Simulation summary

rhombohedral WIr$_{3}$O$_{8}$ (R$\bar{3}$, #148), biaxially strained by +1.2% in the (0001) plane
functional: PET-OMAD-S (machine-learned potential)
strain energy: 2.912 meV per atom
mean in-plane normal stress in the tension-positive convention: 3.719 GPa

MnFe2Ni9 (P-3m1), +3% biaxial strain in the (0001) plane, other dimensions held
functional: MEAM (force field)
strain energy: 24.26 meV per atom
mean in-plane normal stress in the tension-positive convention: 10.57 GPa